Calculated properties

Compound & Symmetry & Case & Theory & Remark & Strain energy [meV atom⁻¹] & Direction-averaged in-plane stress σip (positive for tension) [GPa] \\
\hline
In4N2PSb & P3m1 & -3% biaxial strain in the (0001) plane & CHGNet 0.3.0 (machine-learned potential) & doubtful: it relaxed to a cell whose proportions differ from the given one's by over 8% & 6.658 & -1.756 \\